Measurements on LaNi5 (P6/mmm) find a formation enthalpy of -161.4 kJ/mol (298 K, Al solution calorimetry).
Q: What does r²SCAN give for CaCu5-type lanthanum pentanickel?
A: The energy of formation is -0.23 eV per atom.

Task: estimate the r2SCAN+rVV10 result for triclinic In1 P5 Zn4 [P-1, #2].
Answer: energy of formation -0.25 eV per atom

Q: What does r2SCAN+U give for orthorhombic Cd1 Fe1 In1 O6 Ti1 [Pmn21, #31]?
A: The energy of formation is -2.08 eV per atom.

Q: What does r²SCAN give for trigonal Al6 Nb1 O9 W2 [P-3, #147] (without spin polarization)?
A: The energy of formation is -2.62 eV per atom.

As measured, HgF2 (Fm-3m) has a formation enthalpy of -418 kJ/mol (298 K).
Q: What does r²SCAN give for orthorhombic mercury difluoride [Cmce, #64]?
A: The energy of formation is -1.59 eV per atom.

Task: estimate the r2SCAN+rVV10 result for monoclinic Co2 Mo1 Nb1 S6 [C2/m, #12].
Answer: energy of formation -0.87 eV per atom

Q: What does r²SCAN give for tetragonal Li1 Mg1 Nb1 O4 [P4122, #91]?
A: The energy of formation is -2.84 eV per atom.

Q: What does r²SCAN give for orthorhombic Ca2 Se4 Ti1 [Pbam, #55]?
A: The energy of formation is -1.78 eV per atom.

Task: estimate the r²SCAN result for tetragonal Co3 Pd4 [I4/mmm, #139].
Answer: energy of formation 0.01 eV per atom

Task: estimate the r2SCAN+rVV10 result for orthorhombic Ir2 O7 V1 [Immm, #71].
Answer: energy of formation -1.34 eV per atom

Q: What does r²SCAN give for rhombohedral Al3 F17 Sn2 [R-3m, #166]?
A: The energy of formation is -3.25 eV per atom.

Task: estimate the r2SCAN+U+rVV10 result for MoSeF7 [P-1].
Answer: energy of formation -2.19 eV per atom

Q: What does r2SCAN+U give for monoclinic Cr1 Cu1 O4 Ti1 [Cm, #8]?
A: The energy of formation is -2.35 eV per atom.

Task: estimate the r²SCAN result for rhombohedral C1 In1 Mn2 [R-3m, #166].
Answer: energy of formation -0.04 eV per atom

Q: What does r2SCAN+rVV10 give for monoclinic Cu2 O4 Sn1 Zn1 [C2/m, #12]?
A: The energy of formation is -1.30 eV per atom.

Task: estimate the r²SCAN result for monoclinic Li2 O6 Ru1 V1 [Pc, #7].
Answer: energy of formation -1.98 eV per atom